Calculated properties

When the (111) inverse Heusler Fe$_{2}$CoSi surface is calculated with r²SCAN, the surface energy is 2.56 J/m2.